Calculations on NbN on 1.8 nm HfO2 and 1 nm SiO2, cap plane with 1 Mg, oxygen plane with 3 N, second plane with 2 vacant with GGA-PBEsol yield a separation work of 6.25 J/m².
Calculations on the TiN/2.75 nm HfO2/0.4 nm SiO2 gate stack (cap plane: 2 Al, O-plane vacancies: 3, contact-plane vacancies: 4) with PBEsol rigid separation yield a separation work of 7.88 J/m².
With GGA-PBEsol, we obtain for an A-type NiSi2 contact on silicon doped to 3 × 10²⁰ cm⁻³ with 1/3 monolayer of phosphorus in atomic plane 0 a separation work of 2.54 J/m².